PBE run on TaWMo2N4 [Pmm2] finished: D(E) averaged from about 0.2 eV below to about 0.2 eV above E_F = 0.475 states/eV per atom
LDA run on WReS4 [P-6m2], under 4 GPa finished: D(E) averaged from about 0.2 eV below to about 0.2 eV above E_F = 0.521 states/eV per atom, largest on-site spin moment = 0.000 Bohr magnetons
r²SCAN+rVV10 run on Ir [Im-3m] finished: D(E) averaged from about 0.2 eV below to about 0.2 eV above E_F = 1.065 states/eV per atom, average Fermi velocity = 5.828 10⁵ m/s, spin polarization near the Fermi level = -27.47 %, largest on-site spin moment = 0.775 Bohr magnetons, energy relative to fcc = 626.6 meV atom⁻¹
r2SCAN run on PdGeO2 [R-3m], +1.2% biaxial strain in the (0001) plane finished: D(E) averaged from about 0.2 eV below to about 0.2 eV above E_F = 0.574 states/eV per atom, average Fermi velocity = 2.671 10⁵ m/s
PBE run on PtCuAl3 [I4mm], on the lattice of NiCuAl3 finished: D(E) averaged from about 0.2 eV below to about 0.2 eV above E_F = 0.305 states/eV per atom
PBE run on ordered Hf0.5Ti0.5IrSi2 [Pm], under 6 GPa finished: D(E) averaged from about 0.2 eV below to about 0.2 eV above E_F = 0.536 states/eV per atom
vdW-DF-cx run on 4H-Au (remark: doubtful: the k-mesh, or the interpolation on it, may be too coarse) finished: D(E) averaged from about 0.2 eV below to about 0.2 eV above E_F = 0.294 states/eV per atom
optB86b-vdW run on ordered Ta0.5Nb0.5As0.25P0.75 [Pmm2], under uniaxial strain of -2.4% in the [100] direction (remark: doubtful: the k-mesh, or the interpolation on it, may be too coarse) finished: D(E) averaged from about 0.2 eV below to about 0.2 eV above E_F = 0.127 states/eV per atom